Simulation summary

We ran r²SCAN on Bi6NiLa2 (P-4m2) and found that its E_form is -0.51 eV/atom.

When ordered Pd2OBr0.25Cl1.75 (P1) is calculated with r²SCAN, the E_form is -0.59 eV/atom.